Computed values

rhombohedral Mg2GaBiO6 (R3), biaxial ε∥ = -4.5%, (10-10) plane by SevenNet-l3i5 (machine-learned potential) → volume per atom 10.9 Å³/atom
Pb6Se3TeS2 (C2/m) by r2SCAN (remark: without LO-TO splitting) → highest optical phonon frequency at Γ 187 cm⁻¹
Cs2Cu2Cl2IBr (Amm2) by HSE06 → computed bandgap 3.30 eV
Ga2S2Te (I41md), +3% uniaxial strain along [100], other dimensions held by PBEsol → low-frequency dielectric constant 9.4
LaCuP (I41md) by PBEsol → bulk elastic modulus 104 GPa
orthorhombic Ru3WO8 (Immm) by PBEsol → electronic DOS in a window of about ±0.4 eV centered on the Fermi energy 0.498 states/eV per atom, Hill shear modulus 91.97 GPa, aggregate Young's modulus Y (VRH) 248.2 GPa, maximum phonon frequency at Γ (simulation cell) 775.6 cm⁻¹, ν_VRH 0.349, longitudinal sound velocity vl (polycrystalline) 7.022 km s⁻¹
cubic rubidium auride (Fm-3m), in the unit cell of CsAu by r2SCAN → computed bandgap 2.67 eV
orthorhombic BaAl2Ge2 (Fmmm) by r2SCAN (remark: doubtful: it relaxed to a cell whose proportions differ from the given one's by over 8%) → electronic DOS in a window of about ±0.4 eV centered on the Fermi energy 0.201 states/eV per atom